Simulation summary

transition-state theory on PBEsol predicts that a lone Al adatom at a step of Rh(100) whose edge runs along a close-packed row (remark: the same calculation in r2SCAN+rVV10 missed its lab check on barriers) has a hop frequency per pathway for crossing the descending step at 25 °C of 4.5e-10 s⁻¹, a hop frequency per pathway for crossing the descending step at 100 °C of 1.3e-05 s⁻¹, a hop frequency per pathway for crossing the descending step at 250 °C of 1.7 s⁻¹ and a hop frequency per pathway for crossing the descending step at 400 °C of 1100 s⁻¹.